formula  symmetry  system  method  result
silver palladium zirconium fluoride AgPdZr2F11  C2/m  -  r2SCAN meta-GGA  largest atomic moment 1.47 μB; magnetisation 0.00 T; lead of parallel spins over the best other order -4 meV per magnetic atom
strontium iron oxide Sr4FeO6  R-3c  (11-20) surface plane  r2SCAN meta-GGA  work function 2.45 eV